ilmenite nickel titanate [No. 148] was studied in r2SCAN, with faces that a learned potential relaxed and DFT didn't, where its E_f (5 nm NP, from slabs relaxed by MLIP, not DFT) equals -2.363 eV atom⁻¹.

Tl3YO6 [Ia-3] was studied in r²SCAN, where its bulk elastic modulus equals 125 GPa.

Within r²SCAN, hexagonal cesium tetragermanate (Cs2Ge4O9) [No. 176] is found to have an average volume per atom of 15.1 A^3/atom.

rhombohedral LaFe8Sc15S32 [No. 166] was studied in r²SCAN, where its volumetric mass density equals 3.23 g/cm³, its energy above the convex hull of competing phases equals 49 meV atom⁻¹ and its cohesive energy equals 5.20 eV atom⁻¹.

NiPd4 [I4/mmm] was studied in r²SCAN, where its average volume per atom equals 14.2 A^3/atom.

Within r2SCAN+rVV10, hexagonal Na4Mg2Sn6B9N9Se16 [No. 187] is found to have a volumetric mass density of 4.23 g/cm³, an energy above the convex hull of competing phases of 43 meV atom⁻¹ and a cohesive energy of 4.74 eV atom⁻¹.

orthorhombic CsMgWN3 [No. 20] was studied in r²SCAN, where its formation energy per atom equals -0.43 eV atom⁻¹.

Within BEEF-vdW, trigonal GdScWO6 [No. 150] is found to have an average volume per atom of 13.2 A^3/atom.

Within HSE, orthorhombic LiMgSn2Ta3WO16 [No. 35] is found to have a calculated band gap Eg of 4.12 eV.

Within r²SCAN, hexagonal Ti2TaW2C5 [No. 194] is found to have a shear modulus G of 225 GPa and an elastic modulus of 551 GPa.

Within r²SCAN, triclinic Ni5Pt6 [No. 1] is found to have an average volume per atom of 13.5 A^3/atom.

orthorhombic YHf2Au7 [No. 59] was studied in r²SCAN, where its magnetic moment per atom equals 0.00 Bohr magnetons per atom.

tetragonal AgIn10Se16 [No. 115] (nonmagnetic calculation) was studied in r2SCAN+rVV10, where its volumetric mass density equals 5.88 g/cm³, its cohesive energy equals 3.31 eV atom⁻¹ and its Fermi-level density of states equals 0.529 per eV per atom.

Within r2SCAN+U, a neutral O vacancy in Mn8Sb15AsO33 [Pm] (O-rich) is found to have a formation energy E_f of 0.41 eV.

trigonal Hf9Al8B12 [No. 164] was studied in r²SCAN, where its volumetric mass density equals 8.66 g/cm³, its energy above the convex hull of competing phases equals 128 meV atom⁻¹, its cohesive energy equals 6.24 eV atom⁻¹ and its Fermi-level density of states equals 0.20 per eV per atom.

orthorhombic Cs2P2S6 [No. 71] was studied in r²SCAN, where its calculated band gap Eg equals 2.23 eV.

tetragonal Ta2NbW2Re4 [No. 139] was studied in r²SCAN, where its shear modulus G equals 146 GPa and its elastic modulus equals 377 GPa.

rhombohedral ScGeH3CO3 [No. 148] was studied in r2SCAN+D4, where its formation energy per atom equals -1.61 eV atom⁻¹.

cubic RbBaZrNbO6 [No. 216] was studied in HSE, where its calculated band gap Eg equals 3.69 eV.

Within r2SCAN+rVV10, rhombohedral GaAlSbAs [No. 160] is found to have a bulk elastic modulus of 63 GPa.

rhombohedral Sr2Cd2P2Se [No. 166] was studied in DD-RSH-CAM with spin-orbit coupling, where its calculated energy by which the lowest direct gap exceeds the band gap with the DD-RSH-CAM functional equals 0.00 eV.

Within r²SCAN, Pb2Ti12W6N21 [P-3] is found to have a formation energy per atom of -1.26 eV atom⁻¹.

orthorhombic LuTa3O9 [No. 26] was studied in HSE, where its calculated band gap Eg equals 4.88 eV.

Within r²SCAN, orthorhombic CaYSc2Si2S2 [No. 59] is found to have a bulk elastic modulus of 90 GPa.